Computed values

We ran r²SCAN + spin-orbit coupling on electrons in BaGa2(P2O7)2 in P-1 and found that its S (900 K, doping 1e+18 cm⁻³) is -556 uV/K, its S (900 K, doping 1e+19 cm⁻³) is -359 uV/K and its S (900 K, doping 1e+20 cm⁻³) is -174 uV/K.
We ran HSE06 + spin-orbit coupling on electrons in Fe2P-type Pt2Ge and found that its S (900 K, doping 1e+18 cm⁻³) is 8 uV/K, its S (900 K, doping 1e+19 cm⁻³) is 8 uV/K, its S (900 K, doping 1e+20 cm⁻³) is 8 uV/K and its S (900 K, doping 1e+21 cm⁻³) is 9 uV/K.
When electrons in arsenopyrite-type rhodium diantimonide is calculated with HSE06 + spin-orbit coupling, the S (900 K, doping 1e+18 cm⁻³) is 16 uV/K, the S (900 K, doping 1e+19 cm⁻³) is -12 uV/K, the S (900 K, doping 1e+20 cm⁻³) is -193 uV/K and the S (900 K, doping 1e+21 cm⁻³) is -139 uV/K.
When electrons in LaAgMo2O8 in I-4 is calculated with r²SCAN + spin-orbit coupling, the S (900 K, doping 1e+18 cm⁻³) is -739 uV/K, the S (900 K, doping 1e+19 cm⁻³) is -541 uV/K, the S (900 K, doping 1e+20 cm⁻³) is -343 uV/K and the S (900 K, doping 1e+21 cm⁻³) is -151 uV/K.
We ran HSE06 + spin-orbit coupling on electrons in half-Heusler FeZrTe and found that its S (900 K, doping 1e+18 cm⁻³) is -831 uV/K, its S (900 K, doping 1e+19 cm⁻³) is -633 uV/K, its S (900 K, doping 1e+20 cm⁻³) is -436 uV/K and its S (900 K, doping 1e+21 cm⁻³) is -246 uV/K.
When holes in CsLiN2H4S2O6 in P-1 is calculated with r²SCAN + spin-orbit coupling (remark: The holes are so heavy that they may hop rather than move in bands, which the calculation assumes), the S (900 K, doping 1e+18 cm⁻³) is 821 uV/K, the S (900 K, doping 1e+19 cm⁻³) is 623 uV/K, the S (900 K, doping 1e+20 cm⁻³) is 424 uV/K and the S (900 K, doping 1e+21 cm⁻³) is 226 uV/K.
When electrons in type-II clathrate germanium is calculated with r²SCAN + spin-orbit coupling (remark: The undoped crystal's own electrons and holes change the coefficient by 10 μV/K or more up to 10¹⁸ per cm³ at 900 K, and the second set's often at heavier doping and lower temperature too. Those values hang on the gap, and on giving electrons and holes the same relaxation time. r2SCAN usually makes a gap too narrow. In the DFT code and without spin-orbit coupling, HSE06 gives these bands a gap of 1.43 eV), the S (900 K, doping 1e+18 cm⁻³) is -534 uV/K, the S (900 K, doping 1e+19 cm⁻³) is -348 uV/K and the S (900 K, doping 1e+20 cm⁻³) is -164 uV/K.
We ran r²SCAN + spin-orbit coupling on holes in Al2SbAs in I-42d and found that its S (900 K, doping 1e+18 cm⁻³) is 653 uV/K, its S (900 K, doping 1e+19 cm⁻³) is 456 uV/K, its S (900 K, doping 1e+20 cm⁻³) is 266 uV/K and its S (900 K, doping 1e+21 cm⁻³) is 116 uV/K.